When MnFe4Ir15 in P4/mmm is calculated with r2SCAN, the electron occupation of the 3d subshell per manganese atom is 5.6, the mean energy of the filled manganese 3d states measured from the Fermi level is -2.87 eV, the electron occupation of the 3d subshell per iron atom is 6.5, the mean energy of the filled iron 3d states measured from the Fermi level is -3.57 eV, the electron occupation of the 5d subshell per iridium atom is 7.9 and the mean energy of the filled iridium 5d states measured from the Fermi level is -3.51 eV.

When Cs3K3MnCl8 in R-3m is calculated with r2SCAN+U+rVV10, the Nv at room temperature is 1.5e+21 cm⁻³, the E(VB) − E(VB−1) in the spin channel of the valence-band maximum is 0.00 eV and the energy separation between the spin-up and spin-down valence-band maxima is 0.91 eV.

We ran r2SCAN on MgAlO(PO4) in P21/c and found that its electron effective mass is 0.50 m_e.

We ran r2SCAN shifted to the HSE06 gap on Ca2PbF8 in C2/m and found that its E_onset (direct absorption, α = 1/μm) is 4.99 eV, its computed optical absorption onset relative to Eg is 0.21 eV, its E_onset (direct absorption, α = 10/μm) is 6.16 eV, its absorption coefficient at 589 nm from direct transitions is 0.00 per μm and its ideal solar cell efficiency η (thickness L = 0.5 μm, direct absorption) is 0.0 %.